When Co3IrGe3Sb6Te3 [R-3] is calculated with hybrid DFT (HSE06), the computed E_gap is 0.83 eV.
We ran DFT (r2SCAN) on YTaOsPtSb2 [Pmn21] and found that its bulk modulus B is 143 GPa.